r²SCAN+rVV10 run on adsorbed NH on bare Co(0001), coverage 1.19 per nm², intact finished: shortest N_ads–Co_surf bond distance = 1.86 Å, largest change in N–H bond distance upon adsorption = -0.025 Å